Calculated properties

| formula | symmetry | theory | cell volume per atom [A^3/atom] |
|---|---|---|---|
| Nb2Ti3C5 | C2/m | PBEsol | 10 |